DFT results

Formula & Space group & Theory & Result \\
\hline
Hf2Ti3Bi2 & C2/m & r2SCAN & energy of formation -0.18 eV/atom \\
La2BiH2I & #164 & r2SCAN & nearest neighbours (La–H) 2.49 Å; nearest neighbours (La–Bi) 3.25 Å; nearest neighbours (H–I) 3.35 Å \\
Sr2Pd4Zn3In & #115 & r2SCAN & width of hyperbolic range 0.00 eV; mean interband ε2 from 800 to 2500 nm 42 \\
Ca2CrN2 & #12 & r2SCAN & plasma frequency 1.15 eV; rms Fermi velocity 2.27 ×10⁵ m/s; resistivity times mean free path 93.1 ×10⁻¹⁶ Ω m²; lowest plasma frequency 0.68 eV; highest plasma frequency 1.65 eV; resistivity times mean free path along best axis 55.4 ×10⁻¹⁶ Ω m² \\